Calculations on barium metavanadate(010) in P21/c (5.3 Å film) with HSE06 hybrid DFT yield a calculated smallest direct gap of 4.354 eV.
With HSEsol, we obtain for the (11-20) surface of CoAuIn in P3m1 (4.4 Å film) a density of states within about 0.2 eV of the Fermi level of 0.390 states/eV per atom, a spin polarisation near the Fermi level of 0.28 % and a largest spin moment on one atom of 2.059 μB.
With DFT (PBEsol), we obtain for a (001) film of vanadium tetraphosphide (about 8 Å thick, with As for the outermost P) a mean distance to the nearest neighbour of 2.228 Å, a height between the outermost atoms of 6.929 Å and a distance from a replaced site to the nearest atom of the rest of the film of 2.322 Å.
With HSE06 hybrid DFT, we obtain for ZnAuLaAs2(11-20) in P3m1 (4.3 Å film) a calculated smallest direct gap of 1.734 eV.
With HSE06 hybrid DFT, we obtain for ordered Mg0.5Zn0.5HfPt2(10-10) in R-3m (6.5 Å film) a density of states within about 0.2 eV of the Fermi level of 0.350 states/eV per atom.
With HSE06 hybrid DFT, we obtain for a Cd_{Cu} center (site 1 of 4) in Cu7PdPt4 in P-3m1 (3.57% Cd) a density of states within about 0.4 eV of the Fermi level of 0.280 states/eV per atom.
With PBEsol+D3(BJ), we obtain for a S_{O} center (site 3 of 3) in La4Ba3O9 in R3 (1 in 18) a calculated widest gap near the Fermi level of 2.896 eV and a calculated gap between filled and empty levels of 2.896 eV.
Calculations on W3V2Ta in P4/mmm with r2SCAN meta-GGA yield a lattice constant a of 3.123 Å and a lattice constant c of 9.378 Å.
Calculations on AgTi3Te6(11-20) in R-3 (9.8 Å film) with DFT (PBEsol) yield a mean distance to the nearest neighbour of 2.690 Å, a distance between the film's outermost nuclei of 9.182 Å and a shortest distance between two atoms of 2.588 Å.
With PBEsol+DMFT, we obtain for NaAgV2O4F4 in P2/c a largest lasting moment of a d shell in the paramagnet of 0.007 μB and a largest instantaneous moment of a d shell of 1.439 μB.
With WC, we obtain for OsFe2ZrB2 in Cmmm (remark: doubtful: it includes the strain energy of another functional's geometry) an energy of mixing from ZrFe3B2 and ZrOs3B2 in the P6/mmm structure of -8.328 meV/atom.
With SOGGA, we obtain for α-rhombohedral boron(10-11) (12.0 Å film) a surface energy of 2.67 J/m2.
With DFT-LDA, we obtain for a Pt_{Ag} center in BiCu4Ag in F-43m (1 in 4) (remark: doubtful) a density of states within about 0.4 eV of the Fermi level of 0.284 states/eV per atom.
With TASK, we obtain for TlCs2Sb(010) in Imm2 (9.4 Å film) an electron affinity of 0.55 eV.
Calculations on a neutral C interstitial in CdHgC4N4S4 in P1 (28-atom cell) with HSE06 hybrid DFT yield a calculated gap between filled and empty levels of 1.775 eV.
Calculations on Ni3Pt2Fe2 in C2/m with DFT (PBEsol) yield a density of states within about 0.2 eV of the Fermi level of 0.970 states/eV per atom, a spin polarisation near the Fermi level of -57.05 % and a largest spin moment on one atom of 2.772 μB.